Simulation summary

bare Cu(111) surface, surface Cu atom (bonded to 9 Cu, and to Ta of the adsorbate; 0.1 Å below the adsorbate-free surface's top heavy atom) beside intact adsorbed TaCl5, coverage 1.14 per nm²; PBEsol ΔSCF on r2SCAN+rVV10 geometries (remark: its lab check passed, but had no case like this); EB(Cu 2p3/2) (EF = 0, calibrated to one experimental line): 933.17 eV; Cu 2p3/2 chemical shift referenced to the substrate's own Cu 2p3/2 line: 0.36 eV